| Compound | System | Theory | Remark | Isotropic ¹⁷O hyperfine coupling a [MHz] | Axial ¹⁷O hyperfine coupling b (A∥ = a + 2b) [MHz] |
|---|---|---|---|---|---|
| ferroelectric orthorhombic hafnia | La on the Hf site, charge +1, spin 1, about C1 symmetry, nucleus: O with 1 O at 2.08 Å, 2 Hf at 2.10 to 2.11 Å and 1 La at 2.31 Å, 5.23 Å from the atom with the most spin | r2SCAN on HSE06 geometries | a lower, rearranged state exists; the defect's images may have set the spin's place; the electron may be partly the host's own; in a test radical the isotropic part was over 25% off the all-electron value | -40.2 | -40.8 |